formula; symmetry; system; functional; result
tetragonal AlCaLiO4Zn; I-4; -; hybrid DFT (HSE06); calculated band gap 5.0 eV
monoclinic Sc7Te10; P2_1/m; -; r2SCAN+rVV10; bulk modulus 39 GPa
GaCl2F; Immm; -; r2SCAN+rVV10; volume 19 Å³/atom
orthorhombic Fe2Ga5N7; Imm2; -; DFT (r2SCAN); volume 11 Å³/atom
Mg19Cd5Te23; Amm2; -; r2SCAN+rVV10; energy above competing phases 46 meV/atom
tetragonal InTe; I4/mcm; -; r2SCAN+rVV10; "shear modulus 15 GPa; Young's modulus 38 GPa"
trigonal Au2N3Ti4; P-3m1; compare: mixture; BEEF-vdW; "formation energy in BEEF-vdW -1.210 eV per atom; spread of the formation energy over BEEF-vdW's ensemble 0.173 eV per atom; spread of the energy above the mixture of its competing phases 27 meV per atom; share of the ensemble in which it lies below the mixture of its competing phases 39 %"
cubic Ca3O12Te2Zn3; Ia-3d; -; DFT (r2SCAN); "density 5.10 g/cm³; energy above competing phases -59 meV/atom; cohesive energy 4.57 eV/atom"